DFT results

At the DFT (r2SCAN) level, Rb2MgI2Cl2 [No. 139] shows a direction-averaged hole mass mh (harmonic mean) of 1.028 m_e and a highest phonon frequency at q = 0 for the cell used in the calculation of 332.1 cm^-1.
According to DFT (r2SCAN), Mg3ZnSe3Te [No. 8] (remark: doubtful) has a direction-averaged hole mass mh (harmonic mean) of 0.507 m_e.